Formula, Case, Method, Atomic-sphere magnetic moment of the GeF group at t = 143.8 fs [Bohr magnetons], Atomic-sphere magnetic moment of the GeF group at t = 178.3 fs [Bohr magnetons], Atomic-sphere magnetic moment of the GeF group at t = 215.8 fs [Bohr magnetons]
clean Ge(100)-p(2×2) buckled-dimer surface after addition of 3.1 HF per nm², "recoil ejection of GeF from the surface, GeF group with 3 Ge–Ge bonds to the solid and its Ge at 1.66 Å below the outermost atom, launched as a whole with 6.811 eV along the outward normal, 1.28 nm² surface cell, T = 0 K, single trajectory", r2SCAN molecular dynamics, 0.18, 0.26, 0.31